r²SCAN predicts that barium magnesium osmium oxide (Ba2MgOsO6) (Fm-3m, no. 225) has an E_f of -2.46 eV per atom.
r²SCAN gives lanthanum palladium antimonide (LaPd4Sb2) (P4_2/mnm, no. 136) a bulk modulus B of 120 GPa.